{"compound": "Zr2CuSi4(001)", "space_group": "Cmcm", "system": "3.7-Å-thick slab", "method": "DFT-PBEsol", "γ_surf [J/m2]": 1.8}
{"compound": "Cs2Y2S3Te(11-20)", "space_group": "P3m1", "system": "10.3-Å-thick slab", "method": "DFT-PBEsol", "γ_surf [J/m2]": 0.5}
{"compound": "CrRu5Al4(110)", "space_group": "P4/mmm", "system": "8.4-Å-thick slab", "method": "GAM", "remark": "doubtful: it includes the strain energy of another functional's geometry", "γ_surf [J/m2]": 2.7}
{"compound": "CaRh2Si2", "space_group": "I4/mmm", "system": "(100) surface, 4.0 Å film", "method": "r²SCAN+SOC", "remark": "doubtful: it includes the strain energy of another functional's geometry", "γ_surf [J/m2]": 1.8}
{"compound": "Ni7GaAs2(100)", "space_group": "I4/mmm", "system": "7.2-Å-thick slab", "method": "BEEF-vdW", "remark": "doubtful: it includes the strain energy of another functional's geometry", "γ_surf [J/m2]": 1.4}
{"compound": "GdGa2(11-20)", "space_group": "P6/mmm", "system": "6.3-Å-thick slab", "method": "DFT-HSE06", "remark": "doubtful: it includes the strain energy of another functional's geometry", "γ_surf [J/m2]": 1.4}
{"compound": "Ti2Ag5(110)", "space_group": "I4/mmm", "system": "8.2-Å-thick slab", "method": "DFT-r2SCAN", "γ_surf [J/m2]": 1.4}
{"compound": "Pt2NiZn(100)", "space_group": "I4/mmm", "system": "5.8-Å-thick slab", "method": "TM", "remark": "doubtful: it includes the strain energy of another functional's geometry", "γ_surf [J/m2]": 2.4}
{"compound": "Mg2NF(110)", "space_group": "I4_1/amd", "system": "4.4-Å-thick slab", "method": "DFT-PBEsol", "γ_surf [J/m2]": 2.4}
{"compound": "PdBiSe", "space_group": "P213", "system": "(001) surface, 6.4 Å film", "method": "DFT-r2SCAN", "γ_surf [J/m2]": 0.5}
{"compound": "BaCo2Ga5", "space_group": "Immm", "system": "(100) surface, 4.0 Å film", "method": "DFT-r2SCAN", "γ_surf [J/m2]": 1.1}
{"compound": "ZnVO3", "space_group": "Cmcm", "system": "(010) surface, 5.1 Å film", "method": "DFT-r2SCAN", "γ_surf [J/m2]": 0.8}
{"compound": "TaCo4Al3(100)", "space_group": "I4/mmm", "system": "10.2-Å-thick slab", "method": "DFT-HSE06", "remark": "doubtful: it includes the strain energy of another functional's geometry", "γ_surf [J/m2]": 2.1}
{"compound": "NaBaHgBi(110)", "space_group": "F-43m", "system": "8.5-Å-thick slab", "method": "DFT-PBEsol", "γ_surf [J/m2]": 0.4}
{"compound": "La3Ti2N6(101)", "space_group": "I4/mmm", "system": "7.7-Å-thick slab", "method": "r²SCAN+SOC", "remark": "doubtful: it includes the strain energy of another functional's geometry", "γ_surf [J/m2]": 1.3}
{"compound": "MoPt(110)", "space_group": "Pmma", "system": "7.0-Å-thick slab", "method": "rMS-RPBEl", "remark": "doubtful: it includes the strain energy of another functional's geometry", "γ_surf [J/m2]": 3.0}
{"compound": "PdAg3(10-10)", "space_group": "P6_3/mmc", "system": "9.8-Å-thick slab", "method": "DFT-PBEsol", "γ_surf [J/m2]": 1.2}
{"compound": "ZrO2(110)", "space_group": "C2/m", "system": "9.0-Å-thick slab", "method": "DFT-HSE06", "γ_surf [J/m2]": 0.8, "measured": "ZrO2 (phase not stated): mean surface energy = 0.6 J/m²"}
{"compound": "MnCoZn2(100)", "space_group": "I4/mmm", "system": "3.6-Å-thick slab", "method": "SevenNet-l3i5 (machine-learned potential)", "γ_surf [J/m2]": 1.4}
{"compound": "Pt4Pd3(100)", "space_group": "Immm", "system": "6.9-Å-thick slab", "method": "DFT-r2SCAN", "γ_surf [J/m2]": 1.9}
{"compound": "LiLaGe2(001)", "space_group": "Pnma", "system": "16.2-Å-thick slab", "method": "MACE-MPA-0 (machine-learned potential)", "γ_surf [J/m2]": 0.9}
{"compound": "In2AlAs3(10-10)", "space_group": "P6_3mc", "system": "3.6-Å-thick slab", "method": "DFT (LDA)", "remark": "doubtful: it includes the strain energy of another functional's geometry", "γ_surf [J/m2]": 0.6}
{"compound": "Zr3GaN(110)", "space_group": "Cmcm", "system": "12.9-Å-thick slab", "method": "r²SCAN+D3(BJ)-ATM", "remark": "doubtful: it includes the strain energy of another functional's geometry", "γ_surf [J/m2]": 2.4}
{"compound": "GdRu2B2(001)", "space_group": "Fddd", "system": "7.3-Å-thick slab", "method": "DFT-PBEsol", "γ_surf [J/m2]": 2.4}